Pca2₁ ZrO<sub>2</sub> with Al on 6.25% and Ta on 6.25% of the cation sites, (001) film, -2% epitaxial strain, one Zr<sub>28</sub>Al<sub>2</sub>Ta<sub>2</sub>O<sub>64</sub> SQS supercell by DFT-LDA (remark: not checked against measurements) → mean static dielectric constant at fixed strain 23.6, κ along the surface normal of the film (static, fixed strain) 26.6, ε<sub>∞</sub> (mean) 5.46, clamped static relative permittivity along a (long axis) 19.6, ε<sub>22</sub>^S (static) 24.5, static dielectric constant parallel to the polarization axis c at constant strain 26.6
layered hexagonal (held flat) ZnO, clamped to the wurtzite phase's (0001) plane at +3% biaxial strain by HSE06 on r2SCAN+rVV10 geometries (remark: not checked against measurements) → energy referenced to the wurtzite film 149.5 meV per formula unit
a-Si<sub>3</sub>N<sub>4</sub> slab terminated by NH<sub>2</sub> (4.3 nm⁻²) and NH (4.3 nm⁻²), bis(acetylacetonato)dioxomolybdenum adsorbed on a full inhibitor layer of acetic acid (bound by AcOH + NH2* → C2H3O2* + NH3; 4.3 per nm²), 1.16 nm² periodic slab model by ωB97M-V//r2SCAN+rVV10 (remark: not checked against measurements; one patch of a glass that a learned potential made; the slab has a lower form) → molecular ΔE<sub>ads</sub> (negative for binding) -1.11 eV
HfI<sub>4</sub>(s) → HfI<sub>4</sub>(g), polymeric chains, space group C2/c, 4 formula units in the primitive cell by r2SCAN-D4//rev-vdW-DF2 (remark: the same calculation in rev-vdW-DF2 missed its lab check on differences between like compounds) → E<sub>sub</sub> (no ZPE or thermal corrections) 87.5 kJ/mol, ΔH<sub>sub</sub>(298 K) 82.7 kJ/mol, ΔE<sub>disp</sub> (D4 part of the static sublimation energy) 43.6 kJ/mol
amorphous TiO<sub>2</sub> surface bearing 4.1 OH groups per nm², reaction HfCpCl3 → Hf(C5H5)Cl2* + Cl* (HfCpCl3 = trichloro(cyclopentadienyl)hafnium), 1.46 nm² surface unit cell, gas-phase pressure of 10 Pa by transition-state theory on ωB97M-V//r2SCAN+rVV10 (remark: r2SCAN+rVV10 missed its lab check on sticking probabilities; one patch of a glass that a learned potential made; the saddle may be that of another motion) → log10 of the rate constant from the adsorbed state in s⁻¹ at 250 °C 8.5
Si, substitutional B dopant complexed with an O interstitial, q = -1 by r2SCAN meta-GGA (remark: such values missed their lab check; one k-point can split like atoms by about 0.3 eV; the frozen core may make Si's shifts 10 to 20% too large) → mean initial-state Si 2p binding energy shift of 2 atoms at 3.7 Å from the defect centre, relative to the pristine crystal -0.46 eV, initial-state Si 2p core-level binding energy shift relative to the pristine crystal for an atom 4.4 Å from the defect center -0.32 eV, mean initial-state Si 2p binding energy shift of 2 atoms at 4.5 Å from the defect centre, relative to the pristine crystal -0.34 eV, Si 2p binding energy shift from the defect-free crystal in the initial-state approximation, for one atom 4.7 Å from the defect centre (lower value of 2 site types at this distance) -0.38 eV, initial-state Si 2p core-level binding energy shift relative to the pristine crystal for an atom 4.7 Å from the defect center (higher value of 2 inequivalent site types at that distance) -0.29 eV, initial-state Si 2p core-level binding energy shift relative to the pristine crystal for an atom 5.1 Å from the defect center -0.37 eV
wurtzite GaN with Zn on 2.08% of the cation sites and O on 2.08% of the anion sites, zero stress, one Ga<sub>47</sub>ZnN<sub>47</sub>O special quasirandom structure (SQS), single-domain by HSE06 hybrid DFT (remark: not checked against measurements) → C<sub>11</sub> 362 GPa, C<sub>12</sub> 133 GPa, C<sub>13</sub> 97 GPa, C<sub>33</sub> 396 GPa, C<sub>44</sub> 98 GPa
bixbyite In<sub>2</sub>O<sub>3</sub> (Ia-3), As interstitial, 1×10²⁰ cm⁻³ of defects in the +3 charge state, neglecting phonon-carrier scattering by r2SCAN + T-matrix and Boltzmann transport (remark: this method missed its lab check on dopants that give free carriers; the defect's scattering is probably a little low; rough, as an atom is too loosely held to be harmonic) → κ<sub>L</sub> at 200 K 6.15 W/(m K), κ<sub>L</sub> at 400 K 4.49 W/(m K), κ<sub>L</sub> at 600 K 3.67 W/(m K)
gas-phase reaction CH3CCCCH → CH2CCCCH + H by rev-vdW-DF2//PBE0-D3(BJ) → ΔH_298K of reaction 347.0 kJ/mol
RuAl (Pm-3m), bound N–vacancy pair, with the vacancy on the Ru site,, N coordination: 2 Al + 3 Ru, incl. E<sub>f</sub> of the Ru vacancy, μ_N from N<sub>2</sub>(g), μ_Ru from elemental Ru by r2SCAN+rVV10 on rescaled r2SCAN geometries (remark: not checked against measurements) → heat of solution without zero-point correction 1.89 eV, solution energy with zero-point vibrational energy (ZPVE) evaluated at the r2SCAN level 1.93 eV
Ti(N(CH3)2)2Cp adsorbed on Si-terminated C49-TiSi2(021) (axes a < c < b) by optB88-vdW//rev-vdW-DF2 (remark: the same calculation in rev-vdW-DF2 missed its lab check; some starts fell apart, so it may be short-lived) → formation energy referenced to solid Ti and gas-phase CH<sub>4</sub>, NH<sub>3</sub> and H<sub>2</sub> 5.72 eV
Pt (Fm-3m), in tension along [110], other stresses relaxed by RPBE (remark: not checked against measurements; sensitive to the electronic smearing) → engineering tensile strain at peak stress 3.4 %
amorphous porous organosilicate (SiCOH) with a 2:3 molar ratio of methyl groups to silicon (Si<sub>27</sub>C<sub>18</sub>O<sub>45</sub>H<sub>54</sub> structural model), reaction Si-CH3 + HF → Si-F + CH4 of one molecule with one Si-CH3 bond, pre-reaction complex at one representative 1.84 Å Si–C bond, attacked Si coordinated by 3 O and 1 C, leaving C by 3 H and 1 Si at 110°, 111° and 112° to that bond by r2SCAN+rVV10 (remark: the glass is a bond-switching model) → QTAIM charge of the attacked Si center 3.16 e, leaving C Bader charge -0.71 e, atoms-in-molecules (AIM) net charge of the molecule's fluorine -0.81 e, partial charge (Bader) on the transferred H 0.77 e
SiN/Mo(110) by rev-vdW-DF2 → shortest N–Mo bond length between adsorbate and surface 2.06 Å, shortest Si–Mo bond length between adsorbate and surface 2.58 Å, r(N–Si) within the adsorbate 1.82 Å
a stack of pseudomorphic Ge on Si0.25Ge0.75(001), interface 2 by HISS (remark: not checked against measurements) → conduction band offset (CBM of Si0.25Ge0.75 less that of Ge) -0.05 eV
[CeF4(H2O)4]⁻ dissolved in water, dodecahedral, doublet by ωB97M-V/SMD//B3LYP-D4 with 12 explicit outer waters → total IAO charge of the explicit outer hydration shell -0.28 e
L12 TaIr<sub>3</sub> (Pm-3m), r2SCAN lattice parameters and atomic positions by r2SCAN+SOC + Boltzmann transport with a constant relaxation time (remark: the same calculation in r2SCAN missed its lab check on Hall coefficients for a constant mean free path) → ordinary R<sub>H</sub> at 295 K (low-field limit, negative if electron-like) 3.04 ×10⁻¹⁰ m³/C
MoSi<sub>2</sub> (I4/mmm), Au interstitial by r2SCAN meta-GGA → Au Bader charge -2.55 e, magnetic moment on the Au atom 0.0 μB, defect relaxation volume 29.2 Å^3, minimum Au-Si distance 2.23 Å, minimum Au-Mo distance 2.67 Å
amorphous InGaZnO<sub>4</sub> generated with a cooling rate of 270 K/ps, In atom (bonded to 5 O; 2.77 Å from the defect) at an O vacancy holding one H (charge +1; as H on metal; the missing O was bonded to 1 In and 2 Zn; nearest metals Zn at 1.8 Å, In at 2.2 Å, Zn at 2.3 Å, In at 2.8 Å and Ga at 3.1 Å) by r2SCAN meta-GGA (remark: such values missed their lab check, which had only other elements; a learned potential made the glass; includes a lasting rearrangement of the glass) → QCC C_Q for In-115 245 MHz, quadrupolar asymmetry parameter η<sub>Q</sub> 0.65
amorphous indium gallium zinc oxide with an atomic ratio of In:Ga:Zn = 5:1:6, Zn atom (bonded to 3 O; to 5 O without the defect; 3.32 Å from the defect) at interstitial H (charge -1; as a hydroxyl; nearest metals Zn at 2.3 Å, Zn at 2.3 Å, Zn at 2.5 Å, In at 2.6 Å and Ga at 2.7 Å) by HSE06 on r2SCAN geometries (remark: such values missed their lab check; a learned potential made the glass; it may ionize in a larger cell; metals trap two of the electrons, and in HSE06 such forms are almost never as stable as charge +1; includes a lasting rearrangement of the glass) → ⁶⁷Zn quadrupolar coupling constant C_Q 32.8 MHz
Al (Fm-3m), brittle cleavage along a (111) sheet of Rh solutes occupying Al lattice sites, 3.63 Rh atoms/nm² (1 per 4 primitive in-plane cells), charge-neutral supercell, cleavage plane between atomic layers 2.30 Å apart, Rh in the crystal prior to cleavage by r2SCAN meta-GGA → Rh Bader charge -2.46 e, minimum Rh-Al distance 2.731 Å, out-of-plane expansion at the sheet -0.15 Å
N<sub>2</sub>H<sub>4</sub> adsorbed on OH-terminated amorphous SiO<sub>2</sub> (4.1 OH nm⁻²), undissociated, 0.69 molecules/nm² by ωB97M-V//r2SCAN+rVV10 (remark: the same calculation in r2SCAN+rVV10 missed its lab check; one small patch, and a learned potential made the glass; the surface is metastable, as it has a lower form) → adsorption energy (negative if bound) -1.02 eV
monoclinic HfO<sub>2</sub>, Ti interstitial, charge -1, spin 1/2, about C1 symmetry, nucleus: Hf with 7 O at 2.10 to 2.28 Å and 1 Ti at 2.58 Å, 2.58 Å from the atom with the most spin by DD-PBE0 on HSE06 geometries (remark: hardly checked against measurements for such a metal; the orbital term is left out, and may be large; the isotropic part lacks core polarization) → isotropic hyperfine coupling constant of ¹⁷⁷Hf 81.3 MHz, axial part (A∥ − A<sub>iso</sub>)/2 of the ¹⁷⁷Hf hyperfine tensor 11.7 MHz
bilayer 3R-WS<sub>2</sub> with stacking sequence AbA-BcB from bottom to top, at 2 GPa vertical pressure, sites listed from the bottom up, capitals for anions by optB86b-vdW (remark: not checked against measurements; sensitive to the choice of valence shells) → interlayer distance between facing atomic planes 2.866 Å